| formula | space group | system | theory | remark | result |
|---|---|---|---|---|---|
| CuPt-ordered GaAlAs2 | R3m | - | GFN1-xTB (tight binding) | without LO-TO splitting | highest-frequency Γ mode without LO–TO splitting 323 cm-1 |
| Cd<sub>4</sub>SSe<sub>2</sub>Te | P3m1, No. 156 | +0.5% biaxial strain in the (0001) plane | DFT-r2SCAN | - | length of lattice vector a 4.394 Å; c-axis lattice parameter 14.20 Å; mass per unit volume 5.366 g/cm³; average distance from each atom to its closest neighbor 2.646 Å; d<sub>min</sub>(Te–first shell) 2.776 Å; longest Te bond length in the first coordination shell 2.840 Å |
| In5P3As2 | R3m | +1.5% uniaxial strain along [0001] | GFN1-xTB (tight binding) | - | cell volume per atom 27.3 A^3/atom |
| double perovskite TaLuBa<sub>2</sub>O<sub>6</sub> | - | - | DFT-PBEsol | - | minimum optical phonon frequency ω<sub>min</sub> at the Γ point (imaginary modes negative) -77.46 cm-1; mean clamped-ion dielectric constant 4.795; static refractive index n(0) averaged over directions 2.190; double refraction (n<sub>e</sub> − n<sub>o</sub>) 0.000 |
| TiWO<sub>4</sub> | Cmmm, No. 65 | at 8 GPa | PET-OMAD-S (machine-learned potential) | - | cell volume per atom 10.4 A^3/atom |
| Hg<sub>6</sub>SSe<sub>2</sub>Te<sub>3</sub> | P3m1, No. 156 | - | DFT-PBEsol | doubtful | cell volume per atom 31.2 A^3/atom |
| GeSb<sub>2</sub>Se<sub>4</sub> | - | ultrathin sheet, -1% uniaxial strain in its plane, at right angles to a shortest lattice vector | rev-vdW-DF2 | - | E<sub>strain</sub> 0.548 meV atom⁻¹; uniaxial stress (tension positive) -0.876 N/m |
| Y2Mn2O7 | Fd-3m | no spin | PBE+U | doubtful: it includes the strain energy of another functional's geometry | energy relative to the FM-initialized state 3416 meV per Mn atom |